DFT results

compound  case  method  remark  ΔEB(O 1s, initial state) with respect to the pristine-film O average [eV]  ΔEB(O 1s, initial state) with respect to the same site in the defect-free cell [eV]
non-crystalline In-Zn oxide of metal composition In:Zn = 2:1  O atom (bonded to 3 In and 1 Zn; 3.61 Å from the defect) at interstitial H (charge -1; as a hydroxyl; nearest metals Zn at 2.2 Å, In at 2.6 Å, Zn at 2.9 Å, In at 3.1 Å and In at 3.1 Å)  r2SCAN  not checked against measurements; a learned potential made the glass; the structure isn't a minimum in HSE06; it may ionize in a larger cell; metals trap two of the electrons, and in HSE06 such forms are almost never as stable as charge +1; includes a lasting rearrangement of the glass; without the cell's charged background, about 0.2 eV higher per unit of positive charge; with the core hole its sign may differ  0.59  0.04
amorphous InGaZnO4 with a low mass density of 5.24 g cm⁻³  O atom (bonded to 2 Ga and 2 Zn; to 2 Ga and 1 Zn without the defect; 2.88 Å from the defect) at an O vacancy (charge 0; the missing O was bonded to 1 In, 1 Ga and 1 Zn; nearest metals In at 1.4 Å, Ga at 1.4 Å, Zn at 2.6 Å, Zn at 3.4 Å and Zn at 3.5 Å)  r2SCAN  not checked against measurements; a learned potential made the glass; with the core hole its sign may differ  0.74  0.32
non-crystalline In-Zn oxide of metal composition In:Zn = 1:1  O atom (bonded to 1 In and 4 Zn; 2.67 Å from the defect) at interstitial H (charge -1; as a hydroxyl; nearest metals Zn at 2.5 Å, Zn at 2.5 Å, Zn at 2.6 Å, In at 2.6 Å and In at 2.6 Å)  r2SCAN  not checked against measurements; a learned potential made the glass; metals trap two of the electrons, and in HSE06 such forms are almost never as stable as charge +1; without the cell's charged background, about 0.2 eV higher per unit of positive charge; with the core hole its sign may differ  -0.17  0.20
amorphous In-Ga-Zn-O (In:Ga:Zn = 10:1:1)  O atom (bonded to 3 In; to 3 In and 1 Ga without the defect; 1.90 Å from the defect) at an O vacancy (charge +2; the missing O was bonded to 4 In; nearest metals In at 2.1 Å, In at 2.3 Å, In at 2.7 Å, In at 2.9 Å and In at 3.2 Å)  r2SCAN  not checked against measurements; a learned potential made the glass; without the cell's charged background, about 0.2 eV higher per unit of positive charge; with the core hole its sign may differ  -0.69  -0.42
amorphous In-Ga-Zn-O (In:Ga:Zn = 1:4:1)  O atom (bonded to 2 Ga and 1 Zn; 3.18 Å from the defect) at an O vacancy (charge 0; the missing O was bonded to 3 Ga; nearest metals Ga at 1.6 Å, Ga at 1.7 Å, Ga at 2.4 Å, Ga at 2.8 Å and Ga at 3.2 Å)  r2SCAN  not checked against measurements; a learned potential made the glass; with the core hole its sign may differ  -0.32  0.14
am-Ga2O3  O atom (bonded to 3 Ga; 1.67 Å from the defect) at interstitial H (charge -1; as a hydroxyl; nearest metals Ga at 2.4 Å, Ga at 2.7 Å, Ga at 2.8 Å, Ga at 2.9 Å and Ga at 3.1 Å)  r2SCAN  not checked against measurements; a learned potential made the glass; metals trap two of the electrons, and in HSE06 such forms are almost never as stable as charge +1; without the cell's charged background, about 0.2 eV higher per unit of positive charge; with the core hole its sign may differ  0.09  0.22
amorphous In2O3  O atom (bonded to 4 In; to 3 In without the defect; 2.96 Å from the defect) at an O vacancy (charge +2; the missing O was bonded to 4 In; nearest metals In at 2.1 Å, In at 2.2 Å, In at 2.3 Å, In at 2.7 Å and In at 3.5 Å)  r2SCAN  not checked against measurements; a learned potential made the glass; the structure isn't a minimum in HSE06; includes a lasting rearrangement of the glass; without the cell's charged background, about 0.2 eV higher per unit of positive charge; with the core hole its sign may differ  0.46  0.66
amorphous In-Ga-Zn oxide (In:Ga:Zn = 1:3:2)  O atom (bonded to 3 Ga; 3.54 Å from the defect) at interstitial H (charge +1; as a hydroxyl; nearest metals Ga at 2.4 Å, Zn at 2.5 Å, Ga at 2.9 Å, In at 3.0 Å and In at 3.0 Å)  r2SCAN  not checked against measurements; a learned potential made the glass; without the cell's charged background, about 0.2 eV higher per unit of positive charge; with the core hole its sign may differ  0.59  0.05
amorphous In-Ga-Zn-O (In:Ga:Zn = 2:1:1)  O atom (bonded to 3 In and 1 Zn; 3.45 Å from the defect) at an O vacancy (charge +2; the missing O was bonded to 2 In, 1 Ga and 1 Zn; nearest metals Zn at 2.2 Å, Ga at 2.4 Å, In at 2.4 Å, In at 2.6 Å and Zn at 3.5 Å)  r2SCAN  not checked against measurements; a learned potential made the glass; without the cell's charged background, about 0.2 eV higher per unit of positive charge; with the core hole its sign may differ  0.13  0.21
amorphous In-Ga-Zn-O (In:Ga:Zn = 4:2:3)  O atom (bonded to 2 In and 2 Zn; 3.70 Å from the defect) at an O vacancy holding one H (charge +1; as H on metal; the missing O was bonded to 3 In and 1 Zn; nearest metals In at 1.9 Å, Zn at 2.0 Å, In at 2.5 Å, In at 3.1 Å and Zn at 3.5 Å)  r2SCAN  not checked against measurements; a learned potential made the glass; without the cell's charged background, about 0.2 eV higher per unit of positive charge; with the core hole its sign may differ  0.20  0.06
amorphous In-Ga-Zn-O (In:Ga:Zn = 5:1:3)  O atom (bonded to 3 In and 1 Zn; to 3 In without the defect; 2.53 Å from the defect) at interstitial H (charge -1; as H on metal; nearest metals In at 2.0 Å, In at 2.1 Å, In at 2.3 Å, Zn at 2.8 Å and Ga at 3.4 Å)  r2SCAN  not checked against measurements; a learned potential made the glass; usually not the lowest form at this charge; without the cell's charged background, about 0.2 eV higher per unit of positive charge; with the core hole its sign may differ  -0.53  0.06
non-crystalline Ga-Zn oxide of metal composition Ga:Zn = 1:2  O atom (bonded to 1 Ga and 3 Zn; to 1 Ga and 2 Zn without the defect; 3.31 Å from the defect) at an O vacancy holding two H (charge 0; as two H on metals; the missing O was bonded to 2 Ga and 1 Zn; nearest metals Ga at 1.8 Å, Zn at 2.0 Å, Zn at 2.5 Å, Zn at 2.6 Å and Zn at 3.5 Å)  r2SCAN  not checked against measurements; a learned potential made the glass; includes a lasting rearrangement of the glass; with the core hole its sign may differ  -0.66  -0.40
non-crystalline In-Zn oxide of metal composition In:Zn = 1:3  O atom (bonded to 1 In and 3 Zn; 2.87 Å from the defect) at an O vacancy (charge +2; the missing O was bonded to 4 In; nearest metals In at 2.2 Å, In at 2.5 Å, In at 2.6 Å, In at 2.6 Å and Zn at 2.9 Å)  r2SCAN  not checked against measurements; a learned potential made the glass; without the cell's charged background, about 0.2 eV higher per unit of positive charge; with the core hole its sign may differ  0.43  0.32
amorphous In-Ga-Zn-O (In:Ga:Zn = 4:1:1)  O atom (bonded to 2 In, 1 Ga and 1 Zn; 2.66 Å from the defect) at an O vacancy (charge 0; the missing O was bonded to 2 In, 1 Ga and 1 Zn; nearest metals Ga at 1.3 Å, In at 2.0 Å, In at 2.4 Å, Zn at 2.5 Å and In at 3.5 Å)  r2SCAN  not checked against measurements; a learned potential made the glass; with the core hole its sign may differ  0.36  0.17
amorphous Ga-Zn oxide (Ga:Zn = 1:5)  O atom (bonded to 1 Ga and 2 Zn; 3.18 Å from the defect) at an O vacancy (charge 0; the missing O was bonded to 1 Ga and 3 Zn; nearest metals Zn at 1.3 Å, Zn at 1.6 Å, Zn at 1.8 Å, Ga at 2.3 Å and Zn at 3.3 Å)  r2SCAN  not checked against measurements; a learned potential made the glass; with the core hole its sign may differ  -0.54  -0.05
amorphous In-Ga oxide (In:Ga = 1:1)  O atom (bonded to 1 In and 2 Ga; 3.79 Å from the defect) at an O vacancy holding one H (charge -1; as H on metal; the missing O was bonded to 1 In and 2 Ga; nearest metals Ga at 1.9 Å, Ga at 2.0 Å, In at 2.2 Å, In at 3.1 Å and Ga at 3.2 Å)  r2SCAN  not checked against measurements; a learned potential made the glass; it may ionize in a larger cell; metals trap two of the electrons, and in HSE06 such forms are almost never as stable as charge +1; without the cell's charged background, about 0.2 eV higher per unit of positive charge; with the core hole its sign may differ  -0.59  0.02
non-crystalline In-Zn oxide of metal composition In:Zn = 1:2  O atom (bonded to 4 Zn; to 3 Zn without the defect; 3.60 Å from the defect) at interstitial H (charge +1; as a hydroxyl; nearest metals Zn at 2.5 Å, Zn at 2.5 Å, In at 2.7 Å, In at 2.9 Å and Zn at 3.1 Å)  r2SCAN  not checked against measurements; a learned potential made the glass; includes a lasting rearrangement of the glass; without the cell's charged background, about 0.2 eV higher per unit of positive charge; with the core hole its sign may differ  -0.01  0.27
amorphous In-Ga-Zn oxide (In:Ga:Zn = 3:1:1)  O atom (bonded to 4 In; 3.34 Å from the defect) at interstitial H (charge -1; as a hydroxyl; nearest metals In at 2.7 Å, In at 2.7 Å, In at 2.9 Å, In at 3.0 Å and Ga at 3.0 Å)  r2SCAN  not checked against measurements; a learned potential made the glass; metals trap two of the electrons, and in HSE06 such forms are almost never as stable as charge +1; without the cell's charged background, about 0.2 eV higher per unit of positive charge; with the core hole its sign may differ  -0.01  0.04
amorphous In-Ga-Zn oxide (In:Ga:Zn = 2:1:3)  O atom (bonded to 2 In and 1 Zn; to 2 In and 2 Zn without the defect; 3.15 Å from the defect) at an O vacancy holding one H (charge +1; as H on metal; the missing O was bonded to 1 In, 1 Ga and 2 Zn; nearest metals Ga at 1.8 Å, Zn at 2.0 Å, Zn at 2.4 Å, In at 2.6 Å and Zn at 3.5 Å)  r2SCAN  not checked against measurements; a learned potential made the glass; without the cell's charged background, about 0.2 eV higher per unit of positive charge; with the core hole its sign may differ  -0.17  0.15
amorphous In-Ga-Zn-O (In:Ga:Zn = 1:3:6)  O atom (bonded to 2 In and 1 Zn; 3.96 Å from the defect) at an O vacancy holding two H (charge +2; as one H on metal and a hydroxyl; the missing O was bonded to 1 In, 1 Ga and 1 Zn; nearest metals Ga at 2.1 Å, Zn at 2.5 Å, In at 2.7 Å, Zn at 3.3 Å and Ga at 3.5 Å)  r2SCAN  not checked against measurements; a learned potential made the glass; without the cell's charged background, about 0.2 eV higher per unit of positive charge; with the core hole its sign may differ  -0.02  0.42
non-crystalline Ga-Zn oxide of metal composition Ga:Zn = 1:1  O atom (bonded to 2 Ga and 1 Zn; 3.21 Å from the defect) at interstitial H (charge -1; as a hydroxyl; nearest metals Ga at 2.5 Å, Ga at 2.5 Å, Zn at 2.5 Å, Zn at 2.6 Å and Zn at 2.8 Å)  r2SCAN  not checked against measurements; a learned potential made the glass; metals trap two of the electrons, and in HSE06 such forms are almost never as stable as charge +1; without the cell's charged background, about 0.2 eV higher per unit of positive charge; with the core hole its sign may differ  0.00  -0.10
amorphous In-Ga oxide (In:Ga = 2:1)  O atom (bonded to 2 In and 1 Ga; 3.35 Å from the defect) at an O vacancy holding one H (charge -1; as H on metal; the missing O was bonded to 3 In and 1 Ga; nearest metals In at 1.7 Å, Ga at 2.2 Å, In at 2.2 Å, Ga at 2.5 Å and Ga at 3.5 Å)  r2SCAN  not checked against measurements; a learned potential made the glass; metals trap two of the electrons, and in HSE06 such forms are almost never as stable as charge +1; without the cell's charged background, about 0.2 eV higher per unit of positive charge; with the core hole its sign may differ  -0.07  0.32
amorphous In-Ga-Zn-O (In:Ga:Zn = 3:1:2)  O atom (bonded to 3 In and 1 Ga; 3.64 Å from the defect) at an O vacancy (charge 0; the missing O was bonded to 2 In and 1 Ga; nearest metals In at 1.5 Å, In at 1.6 Å, Ga at 2.9 Å, Ga at 3.1 Å and In at 3.4 Å)  r2SCAN  not checked against measurements; a learned potential made the glass; it may ionize in a larger cell; includes a lasting rearrangement of the glass; with the core hole its sign may differ  0.12  -0.29
non-crystalline In-Ga oxide of metal composition In:Ga = 1:2  O atom (bonded to 1 In and 2 Ga; 3.24 Å from the defect) at interstitial H (charge +1; as a hydroxyl; nearest metals Ga at 2.5 Å, Ga at 2.5 Å, Ga at 2.7 Å, Ga at 3.3 Å and Ga at 3.5 Å)  r2SCAN  not checked against measurements; a learned potential made the glass; without the cell's charged background, about 0.2 eV higher per unit of positive charge; with the core hole its sign may differ  0.07  0.23